We ran PBEsol ΔSCF on r2SCAN+rVV10 geometries on a C atom (in C12H29HfN3; bonded to 2 H, N and C; one of 5 alike) of the adsorbed product of the step O-Hf(NEt2)3* + H → O-Hf(NEt2)2(NEtCHMe)* + H2 (earlier: Hf(NEt2)4 binds at O-H and loses NEt2 as HNEt2) on (101) face of alpha-cristobalite SiO2 carrying 4.9 hydroxyls per square nanometre as single silanols (adsorbed at an areal density of 0.61/nm²) (remark: its lab check passed, but had no case like this; the product may have lower forms) and found that its C 1s core ionization energy (relative to the vacuum level of the surface with no adsorbate, calibrated using one experimental peak) is 290.75 eV.